First-principles data

orthorhombic CuBe2AlSe4 (Pmn21) was studied in r2SCAN meta-GGA, where its density equals 4.55 g/cm³, its energy above competing phases equals 25 meV/atom and its cohesive energy equals 3.97 eV/atom.

Within r2SCAN meta-GGA, hexagonal NaCaSb (P-62m) is found to have a density of 3.54 g/cm³, an energy above competing phases of -27 meV/atom and a cohesive energy of 2.86 eV/atom.

NaCl-type SnSe was studied in optB86b-vdW, where its density equals 6.04 g/cm³, its energy above competing phases equals -86 meV/atom and its states at Fermi level equals 0.02 per eV per atom. In the lab, SnSe (Pnma) shows a density of 6.179 g/cm³ (273 K).

orthorhombic NbVP (Pnma) was studied in r2SCAN meta-GGA, where its density equals 6.94 g/cm³, its energy above competing phases equals -87 meV/atom, its cohesive energy equals 5.82 eV/atom and its states at Fermi level equals 0.60 per eV per atom.

Within r2SCAN meta-GGA, tetragonal Fe4NiPd2Au (P4/mmm) is found to have a density of 10.70 g/cm³, an energy above competing phases of 55 meV/atom, a cohesive energy of 4.43 eV/atom and a states at Fermi level of 0.56 per eV per atom.

monoclinic FeMoI4Cl (C2/m) was studied in r2SCAN+U+rVV10, where its density equals 4.98 g/cm³ and its energy above competing phases equals 39 meV/atom.

Within r2SCAN+D4, SbAsBr5F3 (Cm) is found to have a density of 3.73 g/cm³.

Within r2SCAN meta-GGA, Tl2GeO3 (Pnma) is found to have a density of 7.75 g/cm³ and a cohesive energy of 4.07 eV/atom.